With PBEsol+D3(BJ), we obtain for Zn2HgTe3 [I212121] (remark: doubtful: it includes the strain energy of another functional's geometry) a ΔE_mix vs. P6422 ZnTe and P6422 HgTe of 10.47 meV/atom.